DFT results

* In3AlAs4 [P-43m], interstitial Pd, an ordered alloy: HSE nearest-neighbour Pd–As distance, charge state +1 2.46 Å, nearest-neighbour Pd–Al distance, charge state 0 2.50 Å